r2SCAN+U run on nickel chromium tin oxide (Ni2CrSnO6) (R3) finished: cell volume per atom = 10 A^3/atom
r²SCAN run on lithium magnesium platinum germanide (LiMgPtGe) (F-43m) finished: cell volume per atom = 15 A^3/atom
r²SCAN run on Pd5Ag (Pmmn) finished: cell volume per atom = 15 A^3/atom
r²SCAN run on sodium tantalum oxide (Na5TaO5) (C2/c) finished: cell volume per atom = 14 A^3/atom